| compound | space group | system | method | remark | result |
|---|---|---|---|---|---|
| reaction Al(CH3)2Cl* → Al(CH3)Cl* + CH3* on Al/Ni-terminated NiAl(110) precovered with 2.4 acac per nm² | - | 1.64 nm² cell, acac: acetylacetonate | optB88-vdW//rev-vdW-DF2 | the same calculation in rev-vdW-DF2 missed its lab check on clean surfaces' barriers; the saddle has no imaginary mode on a rigid slab | activation barrier from the adsorbed reactant 0.56 eV; energy of the transition state relative to the gas-phase reactant -0.69 eV |
| SiH2I2* → SiHI2* + H* over Ni/Si-terminated NiSi(111) carrying 1.9 dmap/nm² | - | 1.54 nm² cell, dmap: 1-dimethylamino-2-propoxide | optB88-vdW//rev-vdW-DF2 | not checked against measurements; the layer rearranges into a lower form than its reference; the layer has a lower arrangement that the search missed | reaction energy (each species adsorbed separately) -1.14 eV |
| Ta4N5 | I4/m, #87 | diffusion of interstitial Re | RPBE on r2SCAN geometries | not checked against measurements; a lower path may be missing | migration barrier (in all three dimensions) 4.45 eV; solution energy at the highest saddle (against bulk Re) 8.35 eV |
| RuSi | Pm-3m, #221 | In impurity, rich limits set by the pure elements or spontaneous vacancies, ignoring other compounds | PBEsol on r2SCAN geometries | the same calculation in r2SCAN missed its lab check; may not be converged with the cell's size; this route is in doubt | equilibrium activation energy of diffusion by Ru vacancies, from its most stable site (Ru-rich) 8.15 eV; equilibrium activation energy of diffusion by Ru vacancies, from its most stable site (Si-rich) 5.39 eV |
| C_3≡C• near the diamond(111) interface with SiO2 | - | 0.9 Å into the diamond from interface 1 | TASK | one site in one model; the same calculation in HSE06 failed its lab check on Si and SiC | transition level above valence band of diamond (0/-1) 2.41 eV |
| w-AlN | - | Au dopant on an Al site (AuAl), charge +1, spin 3/2, about C3v symmetry, nucleus: N with 4 Al at 1.87 to 1.90 Å, 4.8 Å from the atom with the most spin, mean of 6 alike | r2SCAN on HSE06 geometries | in a test radical the isotropic part was over 25% off the all-electron value | isotropic ¹⁴N hyperfine coupling a 1.03 MHz; axial ¹⁴N hyperfine coupling b (A∥ = a + 2b) 0.61 MHz |
| Cu substituting for Co at the coincidence interface of Si-terminated CoSi2(111) with N-terminated wurtzite AlN(000-1) | - | one solute atom per 1.10 nm², matched at 9:13 surface cells, rotated by 13.9°, AlN strained by 0.7% and 0.7% | RPBE | the same calculation in r2SCAN missed its lab check; an idealized interface, with no sites tried inside the AlN; the conductor would break within itself first; includes a transfer of charge that parted faces wouldn't have | Rice-Wang change in the work of separation per solute atom (negative if embrittling) (solute on the AlN fracture surface) 0.83 eV |
| reaction Rh(acac)(cod)* + O* → Rh(CH3C(O)CHC(CH2)O)(cod)* + OH* on Rh(111) precovered with 7.6 O per nm² | - | 1.57 nm² cell, acac: acetylacetonate, cod: 1,5-cyclooctadiene | rev-vdW-DF2 | this method missed its lab check on clean surfaces' barriers; the layer has a lower arrangement that the search missed; the layer rearranges into a higher form than its reference, and a lower one may exist; the search may have missed a lower arrangement of the layer; the clean surface's cell may differ in width; it binds differently on the clean surface | energy of the transition state less that on the clean surface, both relative to the gas 2.16 eV |